Q: What does r2SCAN+rVV10 give for monoclinic ZrSbS₄ (space group C2/m)?
A: The N(EF) with SOC is 0.32 per eV per atom.

Q: What does r2SCAN+rVV10 give for rhombohedral K₄Pu₃ZrSe₈ (space group R-3m)?
A: The N(EF) with SOC is 0.85 per eV per atom.

Q: What does DFT (r2SCAN) give for Ac2WMoN6 (space group P4mm)?
A: The N(EF) with SOC is 0.11 per eV per atom.

Task: estimate the DFT (r2SCAN) result for monoclinic Ti₆Ir₂In (space group C2/m).
Answer: N(EF) with SOC 0.70 per eV per atom

Task: estimate the DFT (r2SCAN) result for orthorhombic TaNiRhPd (space group Pmmm).
Answer: N(EF) with SOC 0.15 per eV per atom

Task: estimate the DFT (r2SCAN) result for rhombohedral Rh₃PdPt₃ (space group R-3).
Answer: N(EF) with SOC 1.37 per eV per atom

Task: estimate the DFT (r2SCAN) result for orthorhombic GdFe₆Sn₆ (space group Cmcm).
Answer: N(EF) with SOC 0.41 per eV per atom

Task: estimate the DFT (r2SCAN) result for hexagonal CaPt₂Si (space group P6₂22).
Answer: N(EF) with SOC 0.37 per eV per atom and cohesive energy Ec including the spin-orbit interaction 5.30 eV per atom

Q: What does DFT (r2SCAN) give for tetragonal Sc₅Ru₄Sn (space group P4/mmm)?
A: The N(EF) with SOC is 0.45 per eV per atom.

Q: What does DFT (r2SCAN) give for Li3Cr2US6 (space group C2/m)?
A: The N(EF) with SOC is 0.09 per eV per atom.

Q: What does DFT (r2SCAN) give for hexagonal HfFe₃B₂ (space group P6/mmm)?
A: The N(EF) with SOC is 0.46 per eV per atom and the cohesive energy Ec including the spin-orbit interaction is 5.69 eV per atom.

Q: What does r2SCAN+rVV10 give for monoclinic Zr₂NbTe₄ (space group C2/m)?
A: The N(EF) with SOC is 0.38 per eV per atom.